Q: What does r2SCAN meta-GGA give for Ti2ZnC (titanium zinc carbide) in R-3m?
A: The product of resistivity and electron mean free path along the least favourable axis is 21.7 ×10⁻¹⁶ Ω m².

Q: What does r2SCAN+rVV10 give for KNaSnS2 (potassium sodium tin sulfide) in C2/m?
A: The mean atomic volume is 27.7 Å3/atom.

Task: estimate the r2SCAN meta-GGA result for Sc2HfFe intermetallic in Pnma.
Answer: mean Sc Bader volume 13.3 Å^3, mean Hf Bader volume 26.4 Å^3 and mean Fe Bader volume 27.9 Å^3

Q: What does r2SCAN+rVV10 give for Zr2BrCl3 in P-6m2?
A: The energy separation between the two highest valence bands is 0.36 eV.

Q: What does r2SCAN meta-GGA give for Ti5FeRu4 intermetallic in P4/mmm?
A: The mean Ti Bader volume is 9.3 Å^3, the mean Fe Bader volume is 16.5 Å^3 and the mean Ru Bader volume is 19.7 Å^3.

Q: What does r2SCAN meta-GGA give for YZrNi2 intermetallic in Amm2?
A: The mean atomic volume is 18.1 Å3/atom.

Q: What does r2SCAN+U give for Pu3F8 (plutonium fluoride) in Pm-3m?
A: The NN Pu–F separation is 2.44 Å.

Task: estimate the r2SCAN+U+rVV10 result for CrF5 (chromium(V) fluoride) in Pbcm.
Answer: Pugh's ductility index (B/G) 1.63, v_l 3.20 km s⁻¹, transverse sound velocity 1.86 km s⁻¹, v_m 2.06 km s⁻¹, Debye temperature (Θ_D) 262 K and lower limit of lattice thermal conductivity 0.70 W/m·K

Q: What does r2SCAN meta-GGA give for CuAsTe in Pnma?
A: The plasma frequency is 1.77 eV, the root-mean-square Fermi velocity is 4.04 ×10⁵ m/s, the product of electrical resistivity ρ and carrier mean free path λ is 67.8 ×10⁻¹⁶ Ω m², the lowest free-carrier plasma energy is 1.71 eV, the largest principal value of ω_p is 1.85 eV and the product of resistivity and electron mean free path along the most favourable axis is 63.0 ×10⁻¹⁶ Ω m².

Q: What does r2SCAN meta-GGA give for RaPb2BrF5 in P4/nmm?
A: The NN Pb–F separation is 2.32 Å, the NN Ra–F separation is 2.85 Å and the NN Pb–Br separation is 3.46 Å.

Q: What does r2SCAN meta-GGA give for Sr2Cu15Ga2 in R-3m?
A: The reflectivity for light of wavelength 450 nm is 61 %, the reflectivity for light of wavelength 550 nm is 67 %, the reflectivity for light of wavelength 633 nm is 72 % and the reflectivity for light of wavelength 650 nm is 73 %.

Q: What does r2SCAN meta-GGA give for Ti6IrZn5 intermetallic in Cmmm?
A: The PDOS(E_F) of titanium 3d orbitals per eV per atom of Ti is 0.96, the PDOS(E_F) of iridium 5d orbitals per eV per atom of Ir is 0.32 and the PDOS(E_F) of zinc 3d orbitals per eV per atom of Zn is 0.013.